1. α-cristobalite SiO2(101) with 4.9 single silanols per nm², C atom (in C4H9AlO; bonded to 3 H and C; one of 2 alike) of the adsorbed product of the step O-AlMe(OiPr)* + H → O-Al(OiPr)(CH2)* + H2 (earlier: AlMe2(OiPr) monomer binds at O-H and loses Me as CH4), coverage 0.61 per nm²: r2SCAN ΔSCF on r2SCAN+rVV10 geometries (remark: its lab check passed, but had no case like this; the product may have lower forms) carbon 1s ionisation energy referred to the adsorbate-free surface's vacuum level after calibration against a single measured line 289.89 eV
2. (2×2) phase of fcc-site O on Ir(111) at 1/4 ML coverage, C atom (bonded to 3 H and N; C-N 1.46 Å; one of 2 alike) of intact adsorbed SiMe2(NMe2)2, surface coverage 0.98 nm⁻²: RPBE ΔSCF on r2SCAN+rVV10 geometries (remark: its lab check passed, but had no case like this) Fermi-referenced C 1s XPS binding energy calibrated to a single measured peak 285.49 eV
3. adsorbate-free Mo (110) facet, C atom (in C4F4; bonded to C and F, and to 3 Mo of the surface) of reacted hexafluorobutadiene (split into C4F4 (on Mo) and 2 × F (on Mo)), surface coverage 0.89 nm⁻²: r2SCAN ΔSCF on r2SCAN+rVV10 geometries (remark: its lab check passed, but had no case like this; other products may be lower) Fermi-referenced C 1s XPS binding energy calibrated to a single measured peak 285.28 eV
4. bare Si(100), with buckled dimers (p(2×2)), C atom (in C4H13N2Si; bonded to 3 H and N; C-N 1.45 Å) of reacted SiH(NMe2)3 (split into C4H13N2Si (on Si) and C2H6N (on Si)), coverage 0.85 per nm²: HSE06 ΔSCF on r2SCAN+rVV10 geometries (remark: its lab check passed, but had no case like this; other products may be lower) carbon 1s ionisation energy referred to the adsorbate-free surface's vacuum level after calibration against a single measured line 290.99 eV
5. adsorbate-free Ru (0001) facet, C atom (bonded to 3 H and N; one of 4 alike) of intact adsorbed Hf(NEtMe)4, surface coverage 0.63 nm⁻²: PBEsol ΔSCF on r2SCAN+rVV10 geometries (remark: its lab check passed, but had no case like this) Fermi-referenced C 1s XPS binding energy calibrated to a single measured peak 285.27 eV
6. adsorbate-free W (110) facet, C atom (in C4H10Ga; bonded to 2 H, C and Ga) of reacted GaEt3 (split into C4H10Ga (on W) and C2H5 (on W)), surface coverage 0.88 nm⁻²: PBEsol ΔSCF on r2SCAN+rVV10 geometries (remark: its lab check passed, but had no case like this; other products may be lower) Fermi-referenced C 1s XPS binding energy calibrated to a single measured peak 283.75 eV
7. Si3N4 (amorphous, 4.3 NH2 + 4.3 NH per nm²), C atom (bonded to 2 H, C and Ga; one of 3 alike) of intact adsorbed GaEt3, surface coverage 0.86 nm⁻²: PBEsol ΔSCF on r2SCAN+rVV10 geometries (remark: its lab check passed, but had no case like this; one small patch, and a learned potential made the glass; the surface is metastable, as it has a lower form) carbon 1s ionisation energy referred to the adsorbate-free surface's vacuum level after calibration against a single measured line 287.42 eV
8. hydroxylated monoclinic HfO2(-111) surface (2.3 terminal OH/nm², 2.3 bridging OH/nm²), C atom (bonded to 2 H, C and Si) of intact adsorbed Si(nPr)(OMe)3, surface coverage 0.76 nm⁻²: HSE06 ΔSCF on r2SCAN+rVV10 geometries (remark: its lab check passed, but had no case like this) carbon 1s ionisation energy referred to the adsorbate-free surface's vacuum level after calibration against a single measured line 288.94 eV
9. adsorbate-free Cu (111) facet, C atom (bonded to 3 H and Al; one of 2 alike) of intact adsorbed AlMe2Cl, surface coverage 1.14 nm⁻²: PBEsol ΔSCF on r2SCAN+rVV10 geometries (remark: its lab check passed, but had no case like this) Fermi-referenced C 1s XPS binding energy calibrated to a single measured peak 282.85 eV
10. bare monoclinic-phase ZrO2 (-111) substrate, C atom (bonded to 3 H and O) of intact adsorbed MeOH, surface coverage 0.75 nm⁻²: PBEsol ΔSCF on r2SCAN+rVV10 geometries (remark: its lab check passed, but had no case like this) carbon 1s ionisation energy referred to the adsorbate-free surface's vacuum level after calibration against a single measured line 291.62 eV
11. bare, unpassivated (0001) surface of the α polymorph of Al2O3, C atom (in C2H5; bonded to 2 H and C, and to Al of the surface; one of 2 alike) of reacted AlEt3 (split into C2H5Al (on O) and 2 × C2H5 (on Al)), surface coverage 0.73 nm⁻²: HSE06 ΔSCF on r2SCAN+rVV10 geometries (remark: its lab check passed, but had no case like this; other products may be lower) carbon 1s ionisation energy referred to the adsorbate-free surface's vacuum level after calibration against a single measured line 287.59 eV